DFT results

With r²SCAN, we obtain for Pt5GeSi (space group P4/mmm) an average volume per atom of 15.3 Å³/atom.